According to CCSD(T)//ωB97X-D3(BJ), the In(CH₂)(CH₃)₂ + H₂ abstraction channel of the gas-phase H + In(CH₃)₃ reaction (remark: the same calculation in ωB97M-V missed its lab check on activation energies; its basis overbinds saddles with such heavy atoms, so the barrier is probably too low) has a doublet TS enthalpy relative to isolated reactants (T = 298 K) of 31.8 kJ mol⁻¹.

According to ωB97M(2)//PBE0-D3(BJ), the gas-phase reaction Al(tBu)3 + H2O → Al(tBu)2(OH) + isobutane (remark: not checked against measurements; the reactants first form a complex; the barrier from the reactants' complex may be much higher) has a single-step enthalpy of the transition state relative to separated reactants at 298 K of -15.1 kJ mol⁻¹.